DFT results

Task: estimate the r2SCAN+rVV10 result for the reaction O-H* + Ru(EtCp)2 → O-Ru(EtCp)* + EtCpH (Ru(EtCp)2 = bis(ethylcyclopentadienyl)ruthenium) at a full inhibitor layer of CF3COOH (bound by CF3COOH + OH* → C2O2F3* + H2O; 3.4 per nm²) on amorphous SiO2 with 4.1 OH per nm² (1.45 nm² cell) (remark: not checked against measurements; one patch of a glass that a learned potential made; the separated products may be too high; the slab has a lower form).
Answer: ΔE, separated reactants → separated products 2.22 eV

Q: What does r2SCAN+rVV10//rev-vdW-DF2 give for TiF4(ads) + AlH3(ads) → AlH3F(ads) + TiF3(ads) on Al-terminated γ-TiAl(110) (remark: this method puts whole depositions too far uphill; a bond is so stretched that an adsorbate may be little more than its pieces; the energy of spin polarization is rev-vdW-DF2's; the slab's lower magnetic state isn't used)?
A: The ΔE of reaction with adsorbates at infinite separation is 0.19 eV.

Q: What does RPBE//rev-vdW-DF2 give for the surface reaction AlCl2_ads → AlCl_ads + Cl_ads on NiAl(110), Al/Ni termination (remark: this method puts whole depositions too far uphill)?
A: The ΔE of reaction with adsorbates at infinite separation is 0.50 eV.

Q: What does rev-vdW-DF2 give for the reaction Rh(acac)* + H* → Rh* + Hacac* on Rh(111) (Hacac: acetylacetone (enol), acac: acetylacetonate) (remark: this method puts whole depositions too far uphill)?
A: The ΔE of reaction with adsorbates at infinite separation is 0.25 eV.

Q: What does optB88-vdW//r2SCAN+rVV10 give for the reaction CoCp(CO)2 → Co(C5H5)(CO)* + CO* (CoCp(CO)2 = dicarbonyl(cyclopentadienyl)cobalt) at a full inhibitor layer of aniline (bound by aniline → C6H6N* + ½ H2; 1.9 per nm²) on pristine Ru(0001) (lateral cell area: 1.57 nm²) (remark: not checked against measurements)?
A: The reaction energy before product desorption, relative to the separated reactants is -3.23 eV.

Task: estimate the optB88-vdW//r2SCAN+rVV10 result for the reaction Mo(CO)6 → Mo(CO)5* + CO* at a full inhibitor layer of trichloro(propyl)silane (bound by Si(nPr)Cl3 → SiC3H7* + 3 Cl*; 1.3 per nm²), less one molecule per cell, on pristine W(110) (lateral cell area: 1.48 nm²) (remark: not checked against measurements).
Answer: reaction energy before product desorption, relative to the separated reactants -5.00 eV

Q: What does optB88-vdW//rev-vdW-DF2 give for the reaction CCCC* → 2 C2* on Al/Ir-terminated IrAl(110) (remark: not checked against measurements)?
A: The ΔE of reaction with adsorbates at infinite separation is -0.74 eV.

Q: What does r2SCAN+rVV10//rev-vdW-DF2 give for Mo(NH)F5* → Mo(HF)NF4* on the Mo/N-terminated β-Mo2N(001) surface (remark: this method puts whole depositions too far uphill; may include the slab's own magnetism)?
A: The ΔE of reaction with adsorbates at infinite separation is 0.65 eV.

Q: What does optB88-vdW//rev-vdW-DF2 give for the reaction cyclo[C(CHCH3)CHCHCHCH]* + O* → cyclo[C(CHCH2)CHCHCHCH]* + OH* on Ni(111) (remark: not checked against measurements)?
A: The ΔE of reaction with adsorbates at infinite separation is 0.13 eV.

Q: What does r2SCAN+rVV10//rev-vdW-DF2 give for MoO2Br2* → MoOBr2* + O* on the Si-terminated tetragonal MoSi2(112) surface (remark: this method puts whole depositions too far uphill)?
A: The ΔE of reaction with adsorbates at infinite separation is -0.82 eV.

Q: What does PBE0-D3(BJ) on r2SCAN+rVV10 geometries give for the reaction Si-H + H2S → Si-SH + H2 of one molecule with one Si-H bond in Si44N62H26 model of a-SiN:H with 20% hydrogen content (H bound to 1 Si is displaced from Si with 1 H and 3 N ligands, at a single representative 1.47 Å bond) (remark: the same calculation in r2SCAN+rVV10 missed its lab check on reaction energies; the glass is a bond-switching model)?
A: The final-state energy relative to the free reactant molecule and pristine glass (by-product in the gas phase, negative if exoergic) is -0.28 eV.

Task: estimate the optB88-vdW//rev-vdW-DF2 result for the surface step AlH2(N(CH3)3)* → AlH(N(CH3)3)* + H* on the Al/Co-terminated CoAl(110) surface (remark: this method puts whole depositions too far uphill).
Answer: ΔE of reaction with adsorbates at infinite separation -0.36 eV

Q: What does rev-vdW-DF2 give for OBO* dissociation to BO* + O* at the (321) surface of molybdenum (remark: not checked against measurements)?
A: The ΔE of reaction with adsorbates at infinite separation is -0.14 eV.

Task: estimate the r2SCAN+rVV10 result for the reaction AlMe3 → AlMe2* + Me* (AlMe3 = trimethylaluminium) at a full inhibitor layer of acetic acid (bound by AcOH → C2H3O2* + ½ H2; 6.7 per nm²), less one molecule per cell, on pristine Cu(111) (lateral cell area: 1.48 nm²) (remark: not checked against measurements; the inhibitors move aside, over an unknown barrier).
Answer: reaction energy before product desorption, relative to the separated reactants -2.17 eV

Task: estimate the rev-vdW-DF2 result for the splitting of adsorbed Ta(NH2)I4 into adsorbed Ta(NH)I4 and one hydrogen adatom on the nitrogen-terminated (10-11) plane of epsilon-phase TaN (remark: this method puts whole depositions too far uphill).
Answer: ΔE of reaction with adsorbates at infinite separation -1.00 eV

Task: estimate the r2SCAN+rVV10//rev-vdW-DF2 result for SiH3CH3* → CH3* + SiH3* over Ni-terminated δ-Ni2Si (100) (b < a < c) (remark: not checked against measurements).
Answer: ΔE of reaction with adsorbates at infinite separation -0.16 eV